1. BaMgAsH (P3m1): DFT (r2SCAN) hydrostatic piezoelectric charge coefficient 18.6 pC/N, minimum principal strain per unit electric field along the polar axis -4.2 pC/N, max. piezoelectric d_shear over all cuts 30.1 pC/N, largest squared coupling factor of the thickness-shear mode 14.3 %
2. Ba2H2ICl (P4mm): r²SCAN+rVV10 hydrostatic piezoelectric charge coefficient 14.3 pC/N, minimum principal strain per unit electric field along the polar axis -2.8 pC/N, highest piezoelectric charge constant in shear 18.4 pC/N, largest squared coupling factor of the thickness-shear mode 3.6 %
3. KNa(IO3)2 (R3): DFT (r2SCAN) hydrostatic piezoelectric charge coefficient 29.8 pC/N, minimum principal strain per unit electric field along the polar axis -10.2 pC/N, highest piezoelectric charge constant in shear 47.1 pC/N, largest squared coupling factor of the thickness-shear mode 20.7 %
4. InPS4 (Pc): r²SCAN+rVV10 hydrostatic piezoelectric charge coefficient 1.0 pC/N, highest piezoelectric charge constant in shear 20.3 pC/N, largest squared coupling factor of the thickness-shear mode 5.9 %
5. TiPN3 (Pmc21): DFT (r2SCAN) hydrostatic piezoelectric charge coefficient 1.9 pC/N, minimum principal strain per unit electric field along the polar axis -4.0 pC/N, highest piezoelectric charge constant in shear 22.2 pC/N, largest squared coupling factor of the thickness-shear mode 8.8 %
6. lithium cadmium bromide (Li2CdBr4) (Pmn21): r²SCAN+rVV10 hydrostatic piezoelectric charge coefficient 0.6 pC/N, minimum principal strain per unit electric field along the polar axis -14.5 pC/N, highest piezoelectric charge constant in shear 31.3 pC/N, largest squared coupling factor of the thickness-shear mode 12.0 %
7. barium hafnium tungsten oxide (Ba2HfWO7) (Ama2): r²SCAN+rVV10 hydrostatic piezoelectric charge coefficient 4.9 pC/N, minimum principal strain per unit electric field along the polar axis -2.8 pC/N, highest piezoelectric charge constant in shear 9.2 pC/N, largest squared coupling factor of the thickness-shear mode 3.1 %
8. barium lanthanum vanadium oxide (Ba2LaVO6) (Cmc21): DFT (r2SCAN) hydrostatic piezoelectric charge coefficient 6.2 pC/N, minimum principal strain per unit electric field along the polar axis 0.9 pC/N, highest piezoelectric charge constant in shear 2.8 pC/N, largest squared coupling factor of the thickness-shear mode 0.1 %